{"compound": "Ga₇AlP₂Sb₆", "space_group": "Cm", "system": "Sn_Ga (site 4 of 7), 1 of 21 replaced", "method": "LDA", "remark": "doubtful: it includes the strain energy of another functional's geometry", "ΔE_sub [eV]": 0.83}
{"compound": "B2 cobalt aluminide", "space_group": "Pm3̄m", "system": "Mn_Al, 1 of 16 replaced", "method": "PET-OMat-S (machine-learned potential)", "ΔE_sub [eV]": 1.09}
{"compound": "BaPt₂P", "space_group": "I4₁/amd", "system": "S_P, 1 of 8 replaced", "method": "r2SCAN", "ΔE_sub [eV]": -0.18}
{"compound": "Zr₂TiGeO₈", "space_group": "P2", "system": "Si_Ge, 1 of 4 replaced", "method": "PBEsol", "ΔE_sub [eV]": -2.67}
{"compound": "RbKSn₂Bi₂", "space_group": "P3m1", "system": "Te_Bi (site 2 of 2), 1 of 8 replaced", "method": "HSE06", "remark": "doubtful", "ΔE_sub [eV]": -0.18}
{"compound": "Ba₂Nb₅O₉", "space_group": "P4/mmm", "system": "Ra_Ba, 1 of 4 replaced", "method": "PET-MAD-S 1.6 (machine-learned potential)", "ΔE_sub [eV]": 0.32}
{"compound": "Ni6SiSb", "space_group": "P4/mmm", "system": "Bi substituting for Sb, 1 in 4", "method": "HSE06", "ΔE_sub [eV]": 1.28}
{"compound": "CsCl-type ruthenium monosilicide", "space_group": "Pm3̄m", "system": "Pt_Si, 1 of 16 replaced", "method": "r2SCAN", "remark": "doubtful", "ΔE_sub [eV]": 2.36}
{"compound": "Hf3InN2", "space_group": "P63/mmc", "system": "Al substituting for In, 1 in 6", "method": "PET-MAD-S 1.6 (machine-learned potential)", "ΔE_sub [eV]": -0.12}
{"compound": "SrTcO₃", "space_group": "C2/m", "system": "Bi_Tc, 1 of 6 replaced", "method": "PBEsol", "remark": "doubtful: two programs disagree under PBEsol", "ΔE_sub [eV]": 3.23}
{"compound": "ordered Sr₄.₅Ca₀.₅Si₃", "space_group": "C2/m", "system": "Ba_Sr (4-fold site), 1 of 18 replaced", "method": "HSE06", "ΔE_sub [eV]": 0.34}
{"compound": "BaSr₂SnN", "space_group": "P2/m", "system": "Rb_Ba, 1 of 6 replaced", "method": "r2SCAN", "remark": "doubtful: it includes the strain energy of another functional's geometry", "ΔE_sub [eV]": 2.21}
{"compound": "Cu₂Al₃", "space_group": "P3̄m1", "system": "Be_Cu, 1 of 12 replaced", "method": "PBEsol", "ΔE_sub [eV]": 1.13}
{"compound": "MgScSe₂", "space_group": "R3m", "system": "P_Se (site 1 of 2), 1 of 14 replaced", "method": "PET-OMAD-S (machine-learned potential)", "ΔE_sub [eV]": 0.72}
{"compound": "Ti₃Sn", "space_group": "Pm3̄m", "system": "La_Ti, 1 of 24 replaced", "method": "HSE06", "ΔE_sub [eV]": 1.34}
{"compound": "Na4AgCl5", "space_group": "C2/m", "system": "Te substituting for Cl (site 2 of 3), 1 in 15", "method": "HSE06", "ΔE_sub [eV]": 3.75}
{"compound": "Hf₆CN", "space_group": "P3̄1c", "system": "Ti_Hf, 1 of 24 replaced", "method": "optB88-vdW", "remark": "doubtful: it includes the strain energy of another functional's geometry", "ΔE_sub [eV]": 0.11}
{"compound": "ordered In₀.₅Al₀.₅P", "space_group": "Pm", "system": "C_P (site 1 of 6), 1 of 12 replaced", "method": "HSE06", "remark": "doubtful: it includes the strain energy of another functional's geometry", "ΔE_sub [eV]": 3.65}
{"compound": "cobalt distannide", "space_group": "I4/mcm", "system": "Ti_Co, 1 of 8 replaced", "method": "MACE-MPA-0 (machine-learned potential)", "ΔE_sub [eV]": -0.32}
{"compound": "In₄GaAlN₆", "space_group": "R3", "system": "Pb_In (site 2 of 2), 1 of 8 replaced", "method": "r2SCAN", "ΔE_sub [eV]": 2.01}
{"compound": "TaW₂MoP₄", "space_group": "P3m1", "system": "Sb_P (next to 3 Mo and 3 W), 1 of 16 replaced", "method": "r2SCAN+D3(BJ)-ATM", "ΔE_sub [eV]": 3.00}
{"compound": "Mg₇Y₃Ru", "space_group": "P6₃/mmc", "system": "Ni_Ru, 1 of 4 replaced", "method": "MACE-MPA-0 (machine-learned potential)", "ΔE_sub [eV]": 0.05}
{"compound": "Mg₃Y₄Ir", "space_group": "P4/mmm", "system": "Lu_Y (14-fold site), 1 of 16 replaced", "method": "HSE06", "ΔE_sub [eV]": 0.09}
{"compound": "TaSnSSe₃", "space_group": "P3m1", "system": "Bi_S, 1 of 4 replaced", "method": "LDA", "remark": "doubtful: it includes the strain energy of another functional's geometry", "ΔE_sub [eV]": 2.53}